Calculated properties

intermetallic CaCd2In [Cmcm, #63] | r2SCAN | volume 25.2 Å³/atom